First-principles data

crystal & symmetry & functional & remark & highest-frequency Γ mode without LO–TO splitting [cm⁻¹] \\
\hline
Al$_{2}$NP & R3m & PET-OMat-S+D3(BJ) (machine-learned potential) & without LO-TO splitting & 651 \\
WNbS$_{4}$ & Cm & GFN1-xTB (tight binding) & without LO-TO splitting & 401 \\